DFT results

1. Ag3SbCl8 (space group C222): HSE06 theoretical energy gap 1.38 eV
2. Y4AgAl3 (space group P4/mmm): r2SCAN theoretical energy gap 0.00 eV
3. Sr2Ag3Al (space group Cm): r2SCAN theoretical energy gap 0.00 eV
4. La2Ag4InSn3 (space group P-4m2): r2SCAN theoretical energy gap 0.00 eV
5. KRuP (space group P4/nmm): HSE06 theoretical energy gap 0.00 eV
6. K4NaF5 (space group R-3m): HSE06 theoretical energy gap 8.19 eV
7. C7H7NO4 (space group Pna2_1): HSE06 theoretical energy gap 3.11 eV
8. AgGeTe3 (space group Cc): HSE06 theoretical energy gap 1.17 eV
9. Sr2Ni2Ge (space group R-3m): HSE06 theoretical energy gap 0.00 eV
10. NaBiH2F8 (space group P-1): HSE06 theoretical energy gap 5.12 eV
11. PbSmInBr6 (space group P-31c): HSE06 (remark: 4f levels left out) theoretical energy gap 3.72 eV
12. RbCeCuCl6 (space group P-1): HSE06 theoretical energy gap 1.32 eV
13. RbK3(SO4)2 (space group P-3m1): HSE06 theoretical energy gap 6.20 eV
14. CsSr2YBr8 (space group P2/m): HSE06 theoretical energy gap 4.79 eV
15. La2Rh6SnB (space group R-3m): r2SCAN theoretical energy gap 0.00 eV
16. BaGaF6 (space group R-3m): HSE06 theoretical energy gap 0.00 eV